CuRuHf2 (Fm-3m) was studied in WC+SOC, where its computed E_gap equals 0.0 eV. In experiments on unstrained SrO (Fm-3m), the band gap is 5.8 eV. rock-salt SrO (+1% uniaxial deformation along [110], cell otherwise fixed) was studied in HSE06, where its computed E_gap equals 4.8 eV.